Calculated properties

potassium lanthanum titanium oxide KLaTi₂O₆ (C2/m, no. 12) / DD-r2SCANH+SOC / computed Eg (direct): 6.530 eV
ordered Cd₀.₅Mg₀.₅S₀.₅Te₀.₅ (Pmm2, no. 25) / revPBE0 / computed Eg (direct): 2.678 eV
silver copper aluminum oxide AgCuAl₂O₄ (P6̄m2, no. 187), -3.6% (0001) biaxial strain, out-of-plane dimension fixed / M06-SX / computed Eg (direct): 3.850 eV
CsRbGeBr4 (I4mm), -1% biaxial strain in the (110) plane / evGW0@r2SCAN / computed Eg (direct): 2.386 eV
cadmium tin selenide Cd₃SnSe₄ (I4̄2m, no. 121), keeping the Cd₃ZnSe₄ lattice / DFT (PBEsol) / computed Eg (direct): 1.178 eV
RbKSe (P4/nmm) / CAM-B3LYP / computed Eg (direct): 5.342 eV
CaMgS2 (P4/mmm), +1.2% biaxial strain in the (001) plane / TASK / computed Eg (direct): 4.153 eV
lead cadmium sulfide PbCd₃S₄ (Cm, no. 8) / r2SCANh / computed Eg (direct): 2.779 eV
chalcopyrite CuInSe2 (I-42d), at 4 GPa / r2SCANh / computed Eg (direct): 0.781 eV [lab value: CuInSe2 (I-42d) at ambient pressure: band gap = 1.04 eV (298 K)]
ordered Ge₀.₅Si₀.₅O₂ (P222₁, no. 17) / HSE06 hybrid DFT / computed Eg (direct): 6.516 eV
ordered Cd₀.₂Zn₀.₈Se₀.₄Te₀.₆ (R3m, no. 160), uniaxial strain ∥ [11̄00]: +2%, transverse dimensions constant / HSE06 hybrid DFT / computed Eg (direct): 1.061 eV / strain energy: 2.771 meV atom⁻¹ / uniaxial stress σ (positive in tension): 1.569 GPa
zincblende CdSe, under uniaxial strain of +2% in the [110] direction / r2SCAN+D3(BJ) / computed Eg (direct): 0.946 eV [lab value: unstrained CdSe (zincblende, F-43m): band gap = 1.67 eV]
potassium gold arsenide K₂AuAs (Cmcm, no. 63) / HLE17 / computed Eg (direct): 1.778 eV
NaZn2GaO4 (I-42m) / HSE12 / computed Eg (direct): 3.847 eV
sodium chloride NaCl (Cmcm, no. 63), keeping the InCl lattice / HSE06@PBE / computed Eg (direct): 5.266 eV [lab value: unstrained NaCl (NaCl type, Fm-3m): band gap = 8.5 eV]
ordered Hg₀.₂₅Zn₀.₇₅Se₀.₂₅Te₀.₇₅ (R3m, no. 160), keeping the HgZn₃STe₃ lattice / GW (G0W0 from HSE06) / computed Eg (direct): 1.005 eV